Calculated properties

glassy InGaZnO4, 14 O atoms (those within 4 Å of the defect) at an O vacancy (charge +2; the missing O was bonded to 1 Ga and 3 Zn; nearest metals Zn at 2.1 Å, Zn at 2.6 Å, Zn at 2.7 Å, Ga at 2.9 Å and In at 3.5 Å)
functional: DFT (r2SCAN)
remark: not checked against measurements; a learned potential made the glass; without the cell's charged background, about 0.2 eV higher per unit of positive charge
initial-state ⟨E_B(defect) − E_B(no defect)⟩ for the O 1s level of the same atoms: 0.11 eV